Crystal & Space group & Case & Method & Remark & Result \\
\hline
monoclinic HfO$_{2}$($\bar{1}$11) after fluorination to a coverage of 18.3 F/nm² & - & one impact of a neutral 25 eV Cl atom, incident along the normal, on a line that passes 1.14 Å from F 1.0 Å above the top and 1.30 Å from Hf 0.5 Å below the top, slab at 0 K & r2SCAN+rVV10 on r2SCAN geometries & not checked against measurements; one trajectory, not a mean; too near zero to tell its sign & residual energy change ΔE (relaxed slab and departed species at rest minus unperturbed slab and free projectile) 0.03 eV \\
hexagonal Pd$_{2}$Si & P$\bar{6}$2m & Na interstitial & r2SCAN & - & Na Bader charge 0.76 e; local magnetic moment on Na 0 μ_B; trace of the relaxation volume tensor 20.6 Å^3; shortest sodium-palladium distance 2.56 Å; shortest sodium-silicon distance 2.75 Å \\
F transfer from adsorbed SiH$_{2}$F$_{2}$ to the Ni/Si-terminated NiSi(010) surface (unit cell with b < a < c) to give SiH$_{2}$F* and F* & - & - & optB88-vdW//rev-vdW-DF2 & the same calculation in rev-vdW-DF2 missed its lab check & activation energy (E$_{a}$) relative to the adsorbed reactant state 0.79 eV; transition-state energy relative to the gas-phase reactant 0.07 eV \\
amorphous In-Ga-Zn oxide (In:Ga:Zn = 2:1:2) & - & Ga atom (with a share of the trapped electrons; neighbours O at 1.92, 1.94 and 2.01 Å; nearest metal Zn at 2.49 Å; 1.58 Å from the defect) at an O vacancy (charge 0; the missing O was bonded to 2 In, 1 Ga and 1 Zn; nearest metals Zn at 1.5 Å, Ga at 1.6 Å, In at 2.7 Å, In at 2.7 Å and Zn at 3.2 Å) & r2SCAN & not checked against measurements; a learned potential made the glass; with the core hole its sign may differ & Ga 1s binding energy shift in the initial-state approximation, relative to the Ga mean in the pristine film 0.18 eV; Ga 1s binding energy shift without final-state effects, relative to the same atom in the absence of the defect 0.21 eV \\
Ta monomer at a close-packed step on Rh(100) & - & - & PBEsol & the same calculation in r2SCAN+rVV10 missed its lab check on barriers & upper-terrace diffusion barrier (hopping) 1.401 eV; step-edge diffusion barrier (hopping along the step's foot) 0.893 eV; E$_{hop}$ for descent over the step (from the upper edge) 2.089 eV; Schwoebel barrier for hopping over the step edge (descent saddle less terrace saddle) 0.989 eV; energy barrier for an adatom at the upper step edge to descend by exchange with a step-edge atom 0.797 eV; ESB for descent by exchange (descent transition state relative to terrace transition state) -0.303 eV \\
orthorhombic CaAg$_{2}$ & Imma & (111) top surface, current along [1-10], single crystal with fully diffuse surfaces & r2SCAN + a Boltzmann size-effect model & not checked against measurements; its bulk resistivity comes from a calculation that missed its lab check & ρ(295 K) of a square wire, w = h = 5 nm 47.3 μΩ·cm; ρ(295 K) of a square wire, w = h = 10 nm 27.9 μΩ·cm; ρ(295 K) of a square wire, w = h = 20 nm 18.1 μΩ·cm \\
clean Cu(111) surface & - & Cl atom (bonded to In, and to Cu of the surface; one of 3 alike) of intact adsorbed InCl3, coverage 1.14 per nm² & r2SCAN ΔSCF on r2SCAN+rVV10 geometries & its lab check passed, but had no case like this; at best metastable, as a reacted form is lower & BE(Cl 2p3/2) relative to the Fermi edge with single-line experimental calibration 197.84 eV \\
V_Ga near the interface of SiO$_{2}$ on polar GaN surfaces & - & 0.6 Å into the GaN from interface 1, the Ga face, (0001), of GaN against SiO2, at a site bonded to 3 N + 1 O, Fermi level at the VBM of GaN, against α-Ga & r2SCAN & one site in one model; includes a wider rearrangement of the stack; the carrier is trapped on other atoms nearby; not checked against measurements & E^f (q = +2) 3.64 eV; E^f (q = 0) 7.17 eV \\
Ge–Ge bond breaking in Ge(GeH$_{3}$)$_{2}$(OH)–GeH$_{3}$ by F⁻ accompanied by NH$_{4}$⁺ in aqueous medium, a molecular model of germanium & - & 3 further explicit waters, etchant at 1 mol/L, its parts already together, direct path with no adduct & ωB97M-V/C-PCM//B3LYP-D4 & this method missed its lab check; no saddle was found, so a constrained structure stands in for it & TS1 Gibbs energy minus the sum of the isolated reactant Gibbs energies (Ge-F formation, Ge-Ge scission, T = 25 °C) 122.9 kJ mol⁻¹ \\
4H-SiC & - & Si-site B adjacent to a C antisite on the Si site, 4H polytype, charge 0, C1 symmetry, local vibrational mode: the highest of 5 found about its light atoms, mostly of atoms other than the defect's C and B, in a phonon gap & r2SCAN & its lab check passed, but had no case like this; further local modes may be missing & harmonic vibrational wavenumber 711 cm-1; harmonic LVM frequency (defect carbon as ¹³C instead of ¹²C) 710 cm-1; ω$_{harm}$ (¹²C → ¹³C at one C 1.68 Å from defect C) 703 cm-1 \\
gaseous NiH(dmamp) & - & name: (1-dimethylamino-2-methyl-2-propoxo)hydridonickel & binary-encounter-Bethe (BEB) theory on Hartree-Fock orbitals with an ωB97M-V threshold & not checked against measurements; its ionization threshold is unsure & peak electron-impact total ionization cross section (TICS) 20.9 Å²; electron energy at the ionization cross section maximum 86 eV \\
reaction Rh(CH2CHCH2)(CO)2* → Rh(CH2CCH2)(CO)2* + H* on Si-terminated MnP-type RhSi(011) (axes b < a < c) precovered with 3.8 N(CH3)2 per nm² & - & 1.58 nm² cell & r2SCAN+rVV10//rev-vdW-DF2 & the same calculation in rev-vdW-DF2 missed its lab check on clean surfaces' barriers; the barrier may be too low, as DFT didn't follow the whole path & activation energy (E$_{a}$) relative to the adsorbed reactant state 1.91 eV; transition-state energy relative to the gas-phase reactant -0.70 eV; difference in gas-referenced transition-state energy between the covered and clean surfaces (covered − clean) 0.49 eV \\
GaAs & - & As-site O adjacent to As-site S, charge +1, spin 1/2, about Cs symmetry, nucleus: O with 3 Ga at 2.01 Å, part of the defect, 3.01 Å from the atom with the most spin & PBEsol on HSE06 geometries & this charge is never the stable one & isotropic part of the ¹⁷O hyperfine tensor -94.0 MHz; axial component of the ¹⁷O hyperfine tensor, (A∥ − A$_{iso}$)/2 -6.36 MHz; ¹⁷O quadrupole coupling constant 6.32 MHz; net spin within the atom's Voronoi cell 0.078 electrons \\
a-GaZnO (Ga:Zn = 1:5) & - & O atom (bonded to 2 Ga and 1 Zn at 1.82 to 2.00 Å), defect-free, quenched sample 7 & HSE06 on r2SCAN geometries & such values missed their lab check; a learned potential made the glass & ¹⁷O quadrupole coupling C_Q (eQV_zz/h) 4.92 MHz \\
cubic ZrN & Fm$\bar{3}$m & in tension along [110], other stresses relaxed & r2SCAN & - & Young's modulus E in the linear elastic regime 357 GPa \\
amorphous indium gallium zinc oxide with an atomic ratio of In:Ga:Zn = 2:3:1 & - & 36 Ga atoms, defect-free, quenched sample 4 & r2SCAN & such values missed their lab check; a learned potential made the glass & average absolute nuclear quadrupole coupling constant C_Q of ⁷¹Ga across all sites 13.6 MHz; ⟨abs(C_Q)⟩ of ⁷¹Ga over the 24 sites with 4 Ga–O bonds each 13.7 MHz; ⟨abs(C_Q)⟩ of ⁷¹Ga over the 10 sites with 5 Ga–O bonds each 13.7 MHz \\
t-ZrO$_{2}$ (101) slab in vacuum (P42/nmc, 6 cation layers) & - & indexed on a 3.6 × 3.6 × 5.2 Å cell, bare, doped with 1 Hf for Zr per 45 Å² cell, dopants in the second cation layer & LDA on r2SCAN+rVV10 geometries & not checked against measurements & solution energy (taking up monoclinic HfO2 and giving off monoclinic ZrO2) 0.068 eV per Hf; vacuum-level offset of the doped film minus that of the undoped film (dopant-side face relative to the opposite face) 0.01 eV \\
bare GaN(11$\bar{2}$0) surface & - & reaction Mg(C5H5)2(g) → MgC5H5* + C5H5* (dissociative adsorption; MgC5H5 goes to the Ga atom and C5H5 to the N atom) at two bonded surface atoms (bare Ga and bare N), 1.14 nm² cell & RPBE//r2SCAN+rVV10 & r2SCAN+rVV10 missed its lab check on barriers; a higher saddle may lie on the way; a lower path may exist; crowded by its periodic images; one fragment hasn't reached its own site; the saddle covers only a later part of the step; the saddle covers only part of the step & E$_{a}$, largest rise from a local minimum to a saddle point 1.23 eV; ΔE‡_rev, largest rise from a minimum to a saddle 0.81 eV \\
tetragonal MgZnSe$_{2}$ & P$\bar{4}$m2 & Zn-site Re, an ordered alloy & r2SCAN+rVV10 with HSE06 band edges + a polaron self-interaction correction & - & ZPL for capture of a valence-band hole (initial charge state 0) 1.96 eV; relaxation energy E$_{rel}$ (hole capture, initial charge 0) 0.33 eV; average phonon energy for hole capture in charge state 0 26 meV; Huang–Rhys factor (lower bound) for hole capture in the 0 charge state 12.6; ΔE$_{b}$ (classical, nonradiative hole capture, q = 0) 2.00 eV; PL FWHM (300 K, hole capture, initial charge 0) 0.32 eV \\
interstitial O in amorphous In-Ga-Zn-O with an In:Ga:Zn atomic ratio of 10:1:1 & - & at a site where it rests at charge 0 as a peroxide ion, with O bonded to In at 2.12 Å, Ga at 2.15 Å, and O bonded to In at 2.17 Å, In at 2.18 Å & DD-PBE0 & a learned potential made the glass; not checked against measurements, and a related check on crystals missed; a single hole may be bound too weakly; one site in one model; includes a lasting rearrangement of the glass; a lower form of another sort isn't counted & E$_{c}$ − ε(-1/-2) 1.35 eV; ε(-1/-2) − E$_{v}$ 1.35 eV \\
La$_{2}$O$_{3}$(0001) (hexagonal, hydroxylated, 10.0 OH/nm²) & - & C atom (in C3H9Si; bonded to 3 H and Si; one of 3 alike) of reacted SiMe3Cl (split into C3H9Si (on O) and Cl (on La)), coverage 0.83 per nm² & r2SCAN ΔSCF on r2SCAN+rVV10 geometries & not checked against measurements; one of several forms of this termination; the surface is metastable, as it has a lower form; other products may be lower & initial-state component of the C 1s core-level shift (CLS) with respect to C bonded to 3 H and Si in the free SiMe3Cl molecule -1.13 eV \\
CHCHCCHCH(ads) → CHCHCCH(ads) + CH(ads) on Ir(100) & - & - & harmonic transition-state theory on optB88-vdW//rev-vdW-DF2 & the same calculation in rev-vdW-DF2 missed its lab check on barriers & log10(k$_{f}$/s⁻¹) at 200 °C -1.7; log10(k$_{f}$/s⁻¹) at 300 °C 0.9; log10(k$_{f}$/s⁻¹) at 400 °C 2.7; lg(k$_{rev}$/s⁻¹) at 300 °C, site-normalised, unit coverages -0.4 \\
reaction Hf(N(CH3)2)4(NH2)* → Hf(N(CH3)2)4(NH)* + H* on Hf/N-terminated HfN(100) & - & - & rev-vdW-DF2 & - & N–H distance in the transition state, breaking bond 1.46 Å; TS imaginary mode frequency with a frozen slab (absolute value) 1408 cm-1; net Bader charge on the adsorbate in the activated complex -1.52 e; E$_{ZPE}$(TS) − E$_{ZPE}$(IS) -0.20 eV \\
cubic SrF$_{2}$ & Fm$\bar{3}$m & fluorite-type structure, in tension along [100], other stresses relaxed & r2SCAN & past the first instability in r2SCAN & shortest interatomic distance d(F–F) at the highest stress for pairs that were neighbours before straining 2.86 Å; d$_{max}$(F–F) at peak stress over the neighbour pairs of the undeformed lattice 4.34 Å; smallest strontium–fluorine separation at maximum stress between atoms that were neighbours at zero strain 2.97 Å; maximum Sr–F bond length at peak stress (bonds as defined in the unstrained crystal) 2.97 Å \\
a-GaZnO (Ga:Zn = 2:1) & - & O atom (bonded to 3 Ga; 3.80 Å from the defect) at interstitial H (charge -1; as a hydroxyl; nearest metals Ga at 2.4 Å, Ga at 2.6 Å, Ga at 2.9 Å, Zn at 3.0 Å and Ga at 3.1 Å) & HSE06 on r2SCAN geometries & such values missed their lab check; a learned potential made the glass; metals trap two of the electrons & ¹⁷O quadrupole coupling C_Q (eQV_zz/h) 6.06 MHz \\
single Fe atom adsorbed on W(110) & - & - & PBEsol & the same calculation in r2SCAN+rVV10 missed its lab check on metal adatoms & adatom binding energy relative to the free atom (negative = bound) -5.215 eV \\
second transition state (TS2) on the pathway in which HF$_{2}$⁻ attacks ScF$_{2}$(H$_{2}$O)-OSc(OH)$_{2}$(H$_{2}$O) (a cluster representing Sc$_{2}$O$_{3}$) in water and breaks its Sc–O bond & - & 3 further explicit waters, etchant at 1 mol/L, a path on which the metal first binds the new group; at this point: Sc-F forms & B3LYP-D4/C-PCM & - & d(Sc–O) for the bond to the leaving group 2.107 Å; imaginary frequency (absolute value) 68 cm-1; length of the forming Sc–F bond 3.400 Å; angle of the bond being formed to the leaving-group bond 80 deg \\
single Pt adatom at an A step (with a square microfacet) of Ru(0001) & - & - & PBEsol & - & distance to the nearest Ru atom at the step's foot 2.57 Å; Bader partial charge at the base of the step -0.42 e; unsigned Hirshfeld atomic spin moment at the foot of the step 0.00 μ_B \\
amorphous InGaZnO$_{4}$ capped with amorphous SiO$_{2}$ & - & O atom (bonded to 1 H at 0.99 Å and 2 In at 2.08 to 2.14 Å; bonded to the added H; 1.0 Å into the amorphous InGaZnO4 from the interface) at a Ga vacancy with added 2 H (charge -1; 2.4 Å into the amorphous InGaZnO4 from the interface) in a stack & PBEsol ΔSCF on HSE06 geometries & atoms' shifts narrowly missed their lab check; one small model of the interface; includes a wider rearrangement of the stack; atoms move off their sites & ΔBE(O 1s) vs. the interior mean of defect-free amorphous InGaZnO$_{4}$ 0.55 eV; initial-state term of the O 1s XPS chemical shift, measured from the mean peak position within the amorphous InGaZnO$_{4}$ layer of the model without the defect -0.19 eV; final-state shift ΔE$_{FS}$(O 1s) vs. the mean line inside a-InGaZnO$_{4}$ without the defect 0.74 eV \\
monoclinic HfO2(010) between Mo(110) electrodes & - & Mo atom (bonded to 1 N at 2.08 Å and 9 Mo at 2.60 to 3.19 Å; bonded to the added N; in the electrode's outer plane) at N on O's site (1.4 Å outside the electrode's outer plane) in a stack & PBEsol ΔSCF on r2SCAN geometries & atoms' shifts narrowly missed their lab check; one small model of the interface & Mo 3d5/2 CEBE (zero at E$_{F}$, scale calibrated to one measured line) 227.90 eV; Mo 3d BE shift vs. the mean BE inside the defect-free electrode -0.29 eV; initial-state component of the Mo 3d binding-energy shift, referenced to the average peak position inside the electrode in the defect-free structure -0.29 eV; Mo 3d BE shift due to core-hole screening, relative to the mean line inside the electrode with the defect absent 0.00 eV \\
Al(CH$_{3}$)$_{2}$ on Al/Ni-terminated NiAl(110) with 3.2 preadsorbed PF$_{3}$ per nm² & - & 0.94 nm² cell & optB88-vdW//rev-vdW-DF2 & the same calculation in rev-vdW-DF2 missed its lab check on clean surfaces & formation energy relative to Al(s), CH$_{4}$(g) and H$_{2}$(g) 0.17 eV; change in adsorption energy relative to the clean surface (positive = weaker binding) 0.11 eV \\
HCl-mediated Si–N bond cleavage in the Si(NH$_{2}$)$_{2}$F-NHSiH$_{3}$ cluster model of SiN_x in water & - & 3 further explicit waters, etchant at 1 mol/L, its parts already together, associative path & r2SCAN-D4/SMD//B3LYP-D4 & this method missed its lab check; probably overstates the barrier, as another protonated group would leave first; another of the molecules may react from a side branch more easily; ωB97M-V's Si-N barriers are far below those from measured etch rates & overall free-energy barrier ΔG‡ (25 °C, largest climb from the reactants or any earlier minimum) 75.0 kJ mol⁻¹; log10(k$_{Eyring}$/s⁻¹) per bond at 25 °C with 1 mol/L pre-associated etchant -0.3 \\